Simulation summary

atomic Br adsorbed on Ir(111), with a quarter layer of O in fcc hollows (2×2), 0.98/nm² coverage / r2SCAN+rVV10 / Bader charge on the adsorbate (net, positive for electron loss): -0.27 e / change in surface work function due to the adsorbate: 0.20 eV / adsorbate spin magnetic moment from Hirshfeld partitioning (absolute value): 0.00 Bohr magnetons
gas-phase EI fragmentation pathway MoF$_{4}$(OH) + e⁻ → MoF$_{3}$(OH) + F⁺ + 2e⁻ / r2SCAN-D4//ωB97X-D3(BJ) (remark: not checked against measurements) / 0 K thermochemical threshold energy: 22.16 eV
clean TiN(100), reaction Hf(NMe2)4 → C8H23HfN4* + H* (by C-H scission, on the surface's metal atoms; Hf(NMe2)4 = tetrakis(dimethylamido)hafnium) at a full inhibitor layer of aniline (bound by aniline → C6H6N* + ½ H2; 4.5 per nm²), 1.78 nm² surface unit cell / r2SCAN+rVV10 (remark: not checked against measurements; from a constrained structure, not a true saddle; its electronic state is in doubt) / transition-state energy relative to the adsorbed state: 3.49 eV
orthorhombic antipolar Hf$_{0.5}$Zr$_{0.5}$O$_{2}$ (space group No. 61, Pbca) containing magnesium on 3.12% of its cation sites and charge-balancing oxygen vacancies on 1.56% of its O sites, on a (111) polar-phase template at -3% epitaxial strain, in its own energetically favored orientation, one Zr$_{16}$Hf$_{15}$MgO$_{63}$ quasirandom configuration / DFT (LDA) (remark: not checked against measurements) / total energy difference with respect to the Pca2_1 ferroelectric film: -22.1 meV per formula unit
rutile SnO$_{2}$ (space group P4$_{2}$/mnm, no. 136), N$_{O}$ center, q = -1 / DFT-r2SCAN / mean Bader charge on 3 Sn atoms at 2.0 Å from the defect centre: 2.49 e / atoms-in-molecules (AIM) charge of one oxygen atom 2.7 Å from the defect's center: -1.30 e / mean Bader charge on 8 O atoms at 3.0 Å from the defect centre: -1.29 e / mean Bader charge on 2 O atoms at 3.2 Å from the defect centre: -1.29 e / atoms-in-molecules (AIM) charge of one oxygen atom 3.4 Å from the defect's center: -1.29 e
a-In–Ga–Zn–O with cation ratio In:Ga:Zn = 1:3:6, O atom (neighbours Ga at 1.89 Å (which has 4 O), Ga at 1.90 Å (4 O), Ga at 1.91 Å (4 O)), quenched structure 4, no defects, broadening of 1 eV, energy axis shifted so the ZnO peak matches experiment / r2SCAN with half a core hole (remark: such values missed their lab check; a learned potential made the glass) / X-ray absorption onset E$_{onset}$ at the O K edge (0.25 Mb criterion): 533.07 eV / normalized first moment of the O K-edge XAS spectrum over 528–548 eV: 539.09 eV / X-ray energy at which the O K-edge absorption has its only peak: 537.9 eV
the reaction (CH3)3CNH* → (CH3)3CN* + H* on Mo(110) / r2SCAN+rVV10//rev-vdW-DF2 (remark: not checked against measurements) / reaction energy at infinite separation of the adsorbed species: -1.22 eV
amorphous InGaZnO$_{4}$ with a low mass density of 5.24 g cm⁻³, O atom (bonded to 4 In at 2.11 to 2.25 Å), quenched structure 2, no defects / HSE06 on r2SCAN geometries (remark: such values missed their lab check; a learned potential made the glass) / oxygen-17 quadrupolar coupling C_Q: -2.40 MHz
[1$\bar{2}$10]-tilt (20$\bar{2}$3) symmetric grain boundary in hexagonal close-packed hafnium / DFT-r2SCAN / distance from the center of the largest interstitial hole to the nearest nucleus: 2.26 angstrom
Ca3 Ir4 Si4 (space group I$\bar{4}$3m, no. 217), r2SCAN-relaxed structure / PBEsol + Boltzmann transport with a constant relaxation time (remark: the same calculation in r2SCAN missed its lab check on Hall coefficients for a constant mean free path) / ordinary low-field Hall coefficient R$_{H}$ at 295 K (negative for electrons): -22.7 ×10⁻¹⁰ m³/C
Ge(100)-(2×1):Cl with one Cl on each dimer atom, etch step (*Ge)2(*GeCl)GeCl + HCl(g) → (*Ge)(*GeCl)GeCl2 + *GeH (HCl breaking the Ge-Ge back bond), surface unit cell of 1.28 nm² / HSE06-D3(BJ)//r2SCAN+rVV10 (remark: not checked against measurements) / initial-state adsorption energy E$_{ads}$ (negative values indicate binding): -0.17 eV / reaction energy relative to the separated reactants: 0.42 eV
N-adsorbed Ru(0001) (θ = 15.9 N/nm², initially adsorbate-free surface), surface unit cell of 0.76 nm² / r2SCAN+rVV10 (remark: a rebuilt layer, which a real surface needn't reach) / Q$_{Bader}$ (mean, before modification) of surface Ru that ends up bonded to 1 added N: 0.01 e / mean QTAIM (Bader) atomic charge of surface Ru in the modified surface, 1 added N attached: 0.27 e / mean Ru–Ru back-bond length before modification, for back bonds that stay intact, surface Ru bonded to 1 of the added N: 2.660 angstrom / avg. Ru-Ru back bond length, modified surface, intact bonds, surface Ru with 1 added N: 2.695 angstrom
single Ir atom on free-standing graphene with an O-doped divacancy (4 rim C atoms replaced by O) / HSE06+rVV10 on r2SCAN+rVV10 geometries (remark: the same calculation in r2SCAN+rVV10 missed its lab check; a lower state that displaces an atom of the sheet isn't counted) / E$_{ads}$ at the most favorable site, referenced to the isolated atom, positive for binding: 2.44 eV / energy at the global minimum site vs. adatom on the pristine sheet: -1.26 eV
3C-SiC (space group F$\bar{4}$3m, no. 216), K$_{Si}$ center / DFT-r2SCAN / Q$_{Bader}$(K), q = 0: 0.68 e / Q$_{Bader}$(K), q = -1: 0.66 e
transition state of the gas-phase reaction CoCp(CO)2 + C6H5OH → Co(OC6H5)(CO)2 + CpH, triplet path; second reactant: a molecular model of a phenolic hydroxyl; surface modeled: an oxidised carbon mask, or a resist / ωB97X-D3(BJ) / interatomic distance R(Co-C) of the cleaving bond: 2.21 angstrom / MBO(Co–C) for the breaking bond: 0.71 / interatomic distance R(H-O) of the cleaving bond: 1.38 angstrom / MBO(H–O) for the breaking bond: 0.27 / Co-O distance (forming bond): 2.01 angstrom / BO_Mayer(Co–O) of the forming bond: 0.40
solid W(C12H18)(CO)3 (C12H18 has SMILES Cc1c(C)c(C)c(C)c(C)c1C), molecular crystal, space group Pbca, 8 formula units per primitive cell, hypothetical packing copied from the Cr analogue / rev-vdW-DF2 (remark: this method missed its lab check on differences between like compounds; this functional's sublimation energies depend on the pseudopotentials) / static sublimation energy without vibrational contributions: 132.9 kJ/mol / approximate solid-to-gas enthalpy change at 298 K (static energy change − 2RT): 127.9 kJ/mol / rigid-molecule static sublimation energy (in-crystal molecular geometry): 136.2 kJ/mol / single-molecule energy change on optimisation in vacuo from the solid-state geometry: -3.3 kJ/mol